Simulation summary

formula & space group & case & method & remark & result & expt. \\
\hline
NbReB4 & P-6m2 & neutral B vacancy (site 1 of 6), 48-atom cell, from the pure elements & LDA & - & energy of formation 2.33 eV & - \\
trigonal HfSSe & P3m1, no. 156 & - & PET-MAD-S 1.6+D3(BJ) (machine-learned potential) & - & E_f -1.72 eV per atom & - \\
tetragonal ZrSnTe & P4/nmm, no. 129 & neutral interstitial Zr, calculated in a cell of 24 atoms & PBE & - & N(E) within ~0.4 eV of EF 0.520 states/eV per atom & - \\
cubic ordered InSb₀.₇₅As₀.₂₅ & P4̄3m, no. 215 & - & LDA & - & volume per atom 32.2 Å^3/atom & - \\
monoclinic In₄AlGaP₃As₃ & Cm, no. 8 & - & PBEsol & - & directionally averaged hole effective mass (harmonic mean) 0.086 m_0; mixing energy relative to In₄Ga₂P₃As₃ and In₄Al₂P₃As₃ in the Cm structure 0.137 meV per atom & - \\
(101̄0)-oriented rhombohedral In surface & R3̄m, no. 166 & 9.3 Å thick film & WC & doubtful: it includes the strain energy of another functional's geometry & E_surf 0.48 J/m² & In (I4/mmm): mean surface energy = 0.63 J/m² (generally measured just below the melting point) \\
InGa3S4 & P3m1 & neutral S vacancy (site 4 of 4), 32-atom cell & rev-vdW-DF2 & - & calculated occupied-unoccupied gap 0.416 eV & - \\
(010)-oriented orthorhombic ScNbSi₂ surface & Pmn2₁, no. 31 & 6.9 Å thick film & LDA & doubtful & WF 2.55 eV & - \\